Simulation summary

* AgZnH2 in P4/mmm: PBEsol (remark: without LO-TO splitting) highest-frequency Γ mode without LO–TO splitting 1738 cm⁻¹
* ordered Mg0.625Zn0.375Se0.75Te0.25 in P1, no. 1, 54% unlike-species pairs, P1 ordering: PBE0@PBE calculated E_g 3.06 eV